Q: What does LC-ωPBE-D3(BJ)/SMD//B3LYP-D4 with no outer waters give for [SiO(H2SiO4)(OH)2]2- + H4SiO4 = [SiO(H2SiO4)(H3SiO4)(OH)]2- + H2O (aqueous) (ligand, in any protonation state: silicate) (remark: not checked against measurements, and ωB97M-V/SMD's mean absolute error on binding constants is 8.1 log units)?
A: The common logarithm of the reaction equilibrium constant at 25 °C is 7.6.

Q: What does ωB97M-V/SMD//B3LYP-D4 with no outer waters give for the aqueous equilibrium [TeOF5]⁻ + HF ⇌ [TeF6(OH)]⁻ (remark: not checked against measurements, and ωB97M-V/SMD's mean absolute error on binding constants is 8.1 log units)?
A: The common logarithm of the reaction equilibrium constant at 25 °C is -10.6 and the standard reaction free energy ΔG° at 25 °C is 60.7 kJ mol⁻¹.

Task: estimate the DLPNO-CCSD(T)/CBS//B3LYP-D4 plus ωB97M-V/SMD solvation with no outer waters result for the reaction [Hf(OH)6]²⁻ + C4H6O6 ⇌ [Hf(C4H3O6)(OH)3(H2O)]²⁻ + 2 H2O in aqueous solution (ligand, in any protonation state: L-tartrate) (remark: not checked against measurements, and ωB97M-V/SMD's mean absolute error on binding constants is 8.1 log units).
Answer: common logarithm of the reaction equilibrium constant at 25 °C 23.4

Task: estimate the PBE0-D3(BJ)/SMD//B3LYP-D4 with 12 explicit outer waters result for the aqueous equilibrium [MoO3(OH)]⁻ + Cl⁻ + H⁺ ⇌ [MoO3Cl]⁻ + H2O (remark: not checked against measurements, and ωB97M-V/SMD's mean absolute error on binding constants is 1.8 log units).
Answer: common logarithm of the reaction equilibrium constant at 25 °C -5.4